Calculated properties

| compound | symmetry | method | bulk modulus [GPa] |
|---|---|---|---|
| SrCoP2O7 | #14 | r2SCAN+U | 72 |
| Na2Ca3Si3O10 | C2/c | r²SCAN | 80 |
| HfRuRhIn | #216 | r²SCAN | 199 |
| BaMgPd | #129 | r²SCAN | 24 |
| Sc6BiP2S3 | #12 | r²SCAN | 90 |
| RaHfS3 | #221 | r2SCAN+rVV10 | 84 |
| α-PbSnF4 | P4/nmm | r2SCAN+rVV10 | 38 |
| Sr2PdIn3 | Cm | r²SCAN | 46 |
| In3BiTe | #11 | r2SCAN+rVV10 | 23 |
| Nd3AlC | Pm-3m | r²SCAN | 67 |
| NiPdSi | #189 | r²SCAN | 205 |
| MgWO3(TeO3) | #146 | r2SCAN+rVV10 | 47 |